DFT results

CdClI (space group P21/m) by r2SCAN50 -> computed band gap 5.90 eV
AsS2 (space group P63/mmc) by LDA (VWN) -> computed band gap 0.00 eV